Computed values

formula	space group	functional	calculated band gap [eV]
Zr2PdCu3Al2	P3m1	HSEsol	0.00